Calculated properties

dissociation of an isolated WCl2Br3 molecule into WClBr3 and Cl⁻ upon capture of a free electron by ωB97M-V//ωB97X-D3(BJ) (remark: not checked against measurements) → thermodynamic threshold (T = 0 K) -1.02 eV